Mg interstitial in a-Ta36Si14N50, atom relaxed after insertion at the largest voids, unweighted mean over sites by r2SCAN (remark: not checked against measurements; a learned potential made the glass; the glass settled further at some sites) -> solution energy (against bulk Mg) -0.83 eV
CH3C(O)N(a) → CH2C(O)N(a) + H(a) on the Cu(111) facet by r²SCAN+rVV10//rev-vdW-DF2 (remark: the same calculation in rev-vdW-DF2 missed its lab check) -> activation barrier from the adsorbed reactant 1.79 eV
Y-substituted m-phase HfO2 (P21/c) with an Y cation fraction of 12.5% and a compensating O-vacancy fraction of 3.12%, epitaxially strained to the (001) plane of the polar phase at 0% biaxial strain, in its own lowest-energy orientation, single Hf28Y4O62 SQS by r²SCAN+rVV10 -> volume per cation site 34.72 Å³, mean in-plane stress (positive if tensile) -1.2 GPa
[Ni(OH)2(H2O)4]⁺(aq) = [Ni(OH)3(H2O)3](aq) + H⁺(aq) by r²SCAN-D4/SMD//B3LYP-D4 with no outer waters and a literature proton hydration energy (remark: the same calculation in ωB97M-V/SMD missed its lab check; the method's mean absolute error on like measurements is 4.0 log units) -> pKa at 25 °C 4.9
epsilon-Cu3Sn (space group Pmmn), with the a axis shorter than b by r2SCAN (remark: not checked against measurements) -> ballistic conductance per area (across the (111) plane) 0.780 ×10¹⁵ S/m², ballistic conductance per area (mean over all planes) 0.773 ×10¹⁵ S/m²
antipolar orthorhombic (Pbca) Hf0.5Zr0.5O2 with Gd on 6.25% of the cation sites and compensating vacancies on 1.56% of the O sites, clamped to the polar phase's (001) plane at -2% biaxial strain, in its own lowest orientation, one quasi-random Hf15Zr15Gd2O63 cell by r²SCAN+rVV10 -> mean Bader charge of Gd 2.19 e, mean Bader charge of Hf 2.73 e, mean Bader charge of Zr 2.68 e, mean Bader charge of O -1.36 e
polar orthorhombic (Pca21) Hf0.5Zr0.5O2 with B on 12.5% of the cation sites and compensating vacancies on 3.12% of the O sites, stress-free, single Hf14Zr14B4O62 special quasirandom structure, lowest-barrier path found without constraints for polarization reversal in 32 formula units by PBEsol (remark: not checked against measurements) -> switching barrier 61.7 meV per formula unit
single Cu atom on freestanding 1T-TiS2 monolayer with two S vacancies at nearest sites on opposite faces, TS for passing through the sheet by r²SCAN+rVV10 -> distance from the sheet's mid-plane 0.00 Å, Bader charge of Cu 0.31 e, Hirshfeld moment of Cu 0.03 μB, net spin moment 5 μB, shortest Cu-S distance 2.19 Å, shortest Cu-Ti distance 2.53 Å
m-HfO2, Ru at an interstitial site, charge 0, atom: Hf with 7 O at 2.13 to 2.26 Å and 1 Ru at 2.46 Å, 2.5 Å from the defect by r²SCAN ΔSCF (remark: such values missed their lab check, which had only other elements; the frozen core may make Hf's shifts 10 to 20% too large; less sure, as charge may have moved towards the hole) -> core-level Hf 4f binding-energy shift (relative to the perfect crystal) -0.70 eV, final-state (screening) part of the Hf 4f shift (relative to the perfect crystal) -0.42 eV
hydroxylated hexagonal La2O3(0001), with 10.0 OH per nm², etch step *La + *OH + HBr(g) → *La-Br + H2O(g) (HBr turning OH into H2O), 1.20 nm² surface cell by rev-vdW-DF2//r²SCAN+rVV10 (remark: not checked against measurements; a higher saddle may lie on the way; a lower path may exist; the saddle covers only a later part of the step; the saddle may be that of another motion; the surface has many forms, and lower ones may exist; the surface is metastable, as it has a lower form) -> activation barrier (from the start of the path) 0.70 eV, transition-state energy (relative to the separated reactants) -1.37 eV
Mn(CO)4 + H channel of gas-phase MnH(CO)4 dissociation by B2GP-PLYP-D3(BJ)//ωB97X-D3(BJ) (remark: not checked against measurements; a ground state's spin is unsure; spin-contaminated) -> bond dissociation energy at 0 K 3.02 eV
interstitial Se inside the layer in free-standing monolayer 2H-MoSe2 by r²SCAN+rVV10 (remark: the same atoms are lower as another defect; such values missed their lab check) -> transition level above valence band (0/-1) 1.60 eV, transition level below conduction band (0/-1) -0.03 eV, transition level relative to the vacuum level (0/-1) -3.98 eV
BHI2(a) → BHI(a) + I(a) on the Mo(321) facet by RPBE//rev-vdW-DF2 (remark: not checked against measurements) -> reaction energy (each species adsorbed separately) -2.79 eV
RhCl2* ⟶ RhCl* + Cl* at the Si-terminated (011) facet of RhSi (MnP structure type, lattice constants b < a < c) by optB88-vdW//rev-vdW-DF2 (remark: this method puts whole depositions too far uphill) -> reaction energy (each species adsorbed separately) -0.46 eV
the gas-phase dissociation EtOH → CH2OH + CH3, parent molecule: ethanol by CCSD(T)//ωB97X-D3(BJ) (remark: not checked against measurements) -> bond dissociation energy at 0 K 3.67 eV
hydrogenated amorphous silicon carbide (SiC:H) with 42% H (modelled as Si40C44H60), one Ar atom, at one cell's lowest site, centred 2.14 Å from the nearest atom of the undisturbed glass, closest contact Ar to H 2.22 Å, at rest by r²SCAN+rVV10 (remark: the glass is a bond-switching model) -> Bader charge of Ar -0.02 e, largest displacement of an atom of the glass 0.24 Å, strain energy of the glass 0.12 eV
InP, vacancy on In's site, q = -3, defect density 1×10²⁰ cm⁻³, without phonon-carrier scattering by HSE06 (partly with r²SCAN force constants) + T-matrix and Boltzmann transport (remark: the same calculation in r2SCAN missed its lab check on dopants that give free carriers; the defect's scattering is probably a little low; the change in the bonds probably reaches beyond the atoms calculated; from a small supercell, whose images affect the defect strongly; a lower structure may have been missed; this charge state may not be the stable one) -> mean phonon-defect scattering rate (0.5 THz) 0.28 ns⁻¹, mean phonon-defect scattering rate (1 THz) 6.1 ns⁻¹, mean phonon-defect scattering rate (1.5 THz) 42 ns⁻¹, mean phonon-defect scattering rate (2 THz) 67 ns⁻¹, mean phonon-defect scattering rate (3 THz) 140 ns⁻¹
adsorbate-free Co(0001), surface Co atom (bonded to 9 Co, and to 2 C of the adsorbate; 0.1 Å above the adsorbate-free surface's top heavy atom; one of 2 alike) beside reacted thiophene (rearranged), surface concentration Γ = 1.19 nm⁻² by PBEsol ΔSCF on r²SCAN+rVV10 geometries (remark: its lab check passed, but had no case like this; other products may be lower; about the mean of a spin-split line) -> core-level Co 2p3/2 binding-energy shift (relative to the substrate's own line) -0.03 eV
OH- and NH-terminated β-Si3N4(0001) (6.0 OH/nm², 6.0 NH/nm²), reaction OH* + BuSH → SBu* + H2O (BuSH = butanethiol), cell footprint 1.50 nm², gas pressure set to 10 Pa by transition-state theory on rev-vdW-DF2//r²SCAN+rVV10 (remark: not checked against measurements; the slab has a lower form) -> Arrhenius activation energy of desorption of the gaseous product (250 °C) 0.34 eV, log10 of the rate constant of desorption of the gaseous product in s⁻¹ (250 °C) 12.8
fourth transition state in the aqueous cleavage of the Ti-N bond of Ti(OOH)(OH)2-NHTi(OH)3 (a cluster model of titanium nitride in peroxide) by HO2⁻ (keeping its O-O bond), 3 further explicit waters, etchant at 1 mol/L, a path on which the metal first binds the new group; at this point: Ti-N breaks by B3LYP-D4/C-PCM -> Ti-N distance (bond to the leaving group) 3.260 Å, magnitude of the imaginary frequency 73 cm-1
protolytic elimination of HCl from MoOCl4 + N2H4 to form MoO(NH2NH)Cl3 in the gas phase by PW6B95-D3(BJ)//ωB97X-D3(BJ) (remark: the same calculation in ωB97M-V missed its lab check on transition metals' reaction enthalpies) -> reaction enthalpy at 298 K -53.9 kJ/mol
LuOs2 (space group P63/mmc), (10-11) top surface, current in that plane and perpendicular to [-12-10], single crystal with fully diffuse surfaces by r²SCAN + a Boltzmann size-effect model (remark: not checked against measurements; its bulk resistivity comes from a calculation that missed its lab check; the mean free path is too short for Boltzmann transport to be reliable) -> thin-film resistivity at 295 K (5 nm thick) 72.5 μΩ cm, thin-film resistivity at 295 K (10 nm thick) 67.3 μΩ cm, thin-film resistivity at 295 K (20 nm thick) 64.9 μΩ cm
Si0.5Ge0.5(100)-2×1 surface with one hydrogen atom bonded to each end of every dimer, reaction Si-H* + SiHCl3 → Si-Cl* + SiH2Cl2, 1.22 nm² supercell by optB88-vdW//r²SCAN+rVV10 (remark: r2SCAN+rVV10 missed its lab check on barriers; one random arrangement of the alloy) -> activation barrier (from the adsorbed state) 1.45 eV, transition-state energy (relative to the separated reactants) 1.03 eV
the gas-phase dissociation TeOCl → TeO + Cl by CCSD(T)//ωB97X-D3(BJ) (remark: not checked against measurements) -> bond dissociation energy at 0 K 2.51 eV
CoSi (space group P213, #198), free-standing 1.75 nm thick (100) film, 32 atomic layers thick, both Co/Si surface layers 0.87 Å above the subsurface Co/Si layer as cut by RPBE on rescaled r²SCAN geometries (remark: functionals differ widely on its moments) -> density of states at the Fermi level 0.465 states/(eV atom)
fluorinated β-phase Ga2O3(010) with 11.6 F per square nanometre, reaction Ga(CH3)* + 2 F* → Ga vacancy + GaF2(CH3)(g) at a top Ga atom (originally bonded to 3 F and 2 O), 1.37 nm² surface cell by rev-vdW-DF2//r²SCAN+rVV10 (remark: not checked against measurements; the surface is metastable, as it has a lower form) -> desorption energy of the etch product 3.69 eV
the gas-phase dissociative ionization e⁻ + HfCl3(NC4H8) → HfCl2(NC4H8) + Cl⁺ + 2 e⁻, ligand: pyrrolidino by ωB97M-V//ωB97X-D3(BJ) (remark: not checked against measurements) -> thermochemical threshold energy at 0 K 18.32 eV
adsorbate-free W(110), Cl atom (in Cl3Hf; bonded to Hf) of the adsorbed product of the step HfCl4 → HfCl3* + Cl*, surface concentration Γ = 0.88 nm⁻² by RPBE ΔSCF on r²SCAN+rVV10 geometries (remark: its lab check passed, but had no case like this; the product may have lower forms; a charge-transfer final state, so the main line may lie higher) -> core-level Cl 2p3/2 binding energy (from the Fermi level, calibrated to one measured line) 198.82 eV
ZrO2 in the polar orthorhombic Pca2_1 structure with Ga replacing 3.12% and Sc replacing 3.12% of the cations, charge-balanced by vacancies on 1.56% of the O sites, zero external stress, single Zr30GaScO63 SQS cell, concerted ferroelectric switching via tetragonal geometry by r²SCAN+rVV10 (remark: this method missed its lab check; real films switch at far lower fields) -> intrinsic coercive field from the path's steepest slope (forward) 7.4 MV/cm, intrinsic coercive field from the path's steepest slope (backward) 5.1 MV/cm
the aqueous equilibrium [Co(C2H8N2)(H2O)4]²⁺ + C2H8N2 ⇌ [Co(C2H8N2)2(H2O)2]²⁺ + 2 H2O, ligand, in any protonation state: ethylenediamine by ωB97M-V/SMD//B3LYP-D4 with 12 explicit outer waters (remark: this method missed its lab check; the method's mean absolute error on like measurements is 1.8 log units; a structure keeps a stray imaginary mode) -> log10 of the binding constant at 25 °C 8.7, standard Gibbs energy of reaction at 25 °C -49.8 kJ/mol
H-covered (0001) surface of 4H-SiC, reaction NH3(g) + H* → NH2* + H2(g) (exchange with a surface group; the two bonds swap partners) at a surface Si atom, 0.98 nm² surface cell by r²SCAN+rVV10 (remark: not checked against measurements) -> adsorption energy before reaction (negative if bound) -0.10 eV, reaction energy (from the separated reactants to the separated products) -0.52 eV, reaction energy (from the separated reactants to the adsorbed products, before desorption) -0.56 eV, desorption energy of the gaseous product 0.04 eV
Al (space group Fm-3m, #225), Hf on Al's site at the 1/2⟨110⟩ edge dislocation, 1/2⟨110⟩(111) slip system, dislocation line along ⟨112⟩, one defect every 9.8 Å along the dislocation by r²SCAN on PBEsol geometries (remark: this method missed its lab check) -> binding energy to the dislocation (positive if they attract) 0.30 eV